Calculated properties

Compound  Space group  Functional  Compression modulus [GPa]
Rb4NaCuO3  C2/m  r2SCAN+rVV10  18
Au₃Sc  #139  r2SCAN  136